Crystal, Space group, Case, Theory, Remark, Result
Pt-site Ag in free-standing 1T-PtSe₂ single layer, -, -, rev-vdW-DF2, depends on the cell's size; such values missed their lab check, (−1/−2) defect level above the top of the valence band 1.93 eV; (−1/−2) defect level below the bottom of the conduction band -0.63 eV; absolute (-1/-2) transition level (vacuum level = 0) -3.93 eV
wurtzite InN, P63mc, interstitial W, r2SCAN with HSE06 band edges + a hydrogenic model with r2SCAN's band mass, "an unsure finite-size correction; a lower state may be missing; spin-orbit coupling matters here, and is left out; less sure for a partly filled d or f shell; this method missed its lab check", (+4/+3) defect level above the top of the valence band 0.59 eV; (+4/+3) defect level below the bottom of the conduction band 0.09 eV; (+3/+2) defect level above the top of the valence band 0.63 eV; (+3/+2) defect level below the bottom of the conduction band 0.05 eV; (+2/+1) defect level above the top of the valence band 0.66 eV; (+2/+1) defect level below the bottom of the conduction band 0.02 eV
m-hafnium(IV) oxide, -, "defect pair of a vacant O site and an In-for-Hf substitution, O site type: 3 × Hf at mean 2.08 Å, spin polarization 1 μB at q = +2 and 0 μB at q = +1", HSE06 hybrid DFT, the host itself traps this carrier about as well, (+2/+1) defect level above the top of the valence band 0.23 eV; (+2/+1) defect level below the bottom of the conduction band 5.49 eV
freestanding monolayer 2H-MoS₂ with NO at the S site, -, -, r2SCAN+rVV10, the same atoms are lower as another defect; such values missed their lab check, (+1/0) defect level above the top of the valence band -0.16 eV; donor ionization energy (+1/0) 1.93 eV; absolute (+1/0) transition level (vacuum level = 0) -6.32 eV; acceptor ionization energy (0/−1) 0.97 eV; (0/−1) defect level below the bottom of the conduction band 0.80 eV; absolute (0/-1) transition level (vacuum level = 0) -5.19 eV
N on Se's site beside N on Se's site in the same plane in free-standing monolayer 2H-WSe2, -, -, HSE06 hybrid DFT, such values missed their lab check, acceptor ionization energy (0/−1) 0.97 eV; (0/−1) defect level below the bottom of the conduction band 1.10 eV; absolute (0/-1) transition level (vacuum level = 0) -4.50 eV; (−1/−2) defect level above the top of the valence band 1.91 eV; (−1/−2) defect level below the bottom of the conduction band 0.17 eV; absolute (-1/-2) transition level (vacuum level = 0) -3.57 eV
β-trisilicon tetranitride, -, Be-for-Si substitution, HSE06 hybrid DFT, the host's gap may be too narrow, acceptor ionization energy (0/−1) 0.68 eV; (0/−1) defect level below the bottom of the conduction band 5.09 eV; (−1/−2) defect level above the top of the valence band 1.55 eV; (−1/−2) defect level below the bottom of the conduction band 4.21 eV
4H-SiC, P63mc, "interstitial Ir, net spin 1 μB at charge +2 and 0 μB at charge +1, in a metastable form at charge +2", HSE06 hybrid DFT, one charge is never the lowest (negative U), (+2/+1) defect level above the top of the valence band 0.29 eV; (+2/+1) defect level below the bottom of the conduction band 2.85 eV
hexagonal cadmium monosulfide, -, Cl at an interstitial site, r2SCAN+rVV10 with HSE06 band edges, a lower state may be missing, (+1/−1) defect level above the top of the valence band 0.99 eV; (+1/−1) defect level below the bottom of the conduction band 1.24 eV
O_S defect in a free-standing GaS monolayer, -, -, HSE06 hybrid DFT, such values missed their lab check, acceptor ionization energy (0/−1) 3.43 eV; (0/−1) defect level below the bottom of the conduction band -0.19 eV; absolute (0/-1) transition level (vacuum level = 0) -3.35 eV
bixbyite In2O3, Ia-3, "Li on In's site, on the In site with 6 O neighbours at a mean 2.19 Å, net spin 1 μB at charge +1 and 0 μB at charge 0", r2SCAN meta-GGA, the same atoms are lower as another defect; this method missed its lab check, (+1/0) defect level above the top of the valence band 0.54 eV; donor ionization energy (+1/0) 1.13 eV
O_i in low-density a-InGaZnO₄ (ρ = 5.24 g/cm³), -, "at a site where it rests at charge 0 as a peroxide ion, with O bonded to Ga at 1.93 Å, Zn at 2.25 Å, In at 2.48 Å, and O bonded to Zn at 2.11 Å, In at 2.15 Å, Zn at 2.38 Å", HSE06 (relaxed in HSE06), "a learned potential made the glass; not checked against measurements, and a related check on crystals missed; one site in one model", (0/−2) defect level above the top of the valence band 1.54 eV
cubic boron monoarsenide, F-43m, Si at an interstitial site, G0W0 from r2SCAN + r2SCAN relaxation energies, a lower state may be missing; not converged with the cell's size; not checked against measurements, (+2/0) defect level above the top of the valence band 1.06 eV; acceptor ionization energy (0/−1) 1.57 eV
As2Se3, C2/m, interstitial W, r2SCAN+rVV10 with HSE06 band edges, "a lower state may be missing; spin-orbit coupling matters here, and is left out; less sure for a partly filled d or f shell; this method missed its lab check", (+4/+2) defect level above the top of the valence band 0.51 eV; (+4/+2) defect level below the bottom of the conduction band 0.55 eV; (+2/0) defect level above the top of the valence band 0.58 eV; (+2/0) defect level below the bottom of the conduction band 0.48 eV
YAG (yttrium aluminium garnet), Ia-3d, W at an interstitial site, r2SCAN with HSE06 band edges, "a lower state may be missing; spin-orbit coupling matters here, and is left out; less sure for a partly filled d or f shell; a charge may not be stable; the host's gap may be too narrow", (+2/+1) defect level above the top of the valence band 4.70 eV; (+2/+1) defect level below the bottom of the conduction band 1.55 eV; (+1/0) defect level above the top of the valence band 4.82 eV; donor ionization energy (+1/0) 1.43 eV
wurtzite gallium mononitride, P6₃mc, "Ru-for-Ga substitution, total magnetization (μB): 1 for q = +2, 0 for q = +1", r2SCAN meta-GGA, this method missed its lab check, (+2/+1) defect level above the top of the valence band 0.18 eV; (+2/+1) defect level below the bottom of the conduction band 2.18 eV
B-Ta2O5, C2/c, Cu on Ta's site, r2SCAN with HSE06 band edges, less sure for a partly filled d or f shell; the carriers may be the host's own; a charge may not be stable; the host's gap is unsure; this method missed its lab check, (+4/+3) defect level above the top of the valence band 0.42 eV; (+4/+3) defect level below the bottom of the conduction band 4.32 eV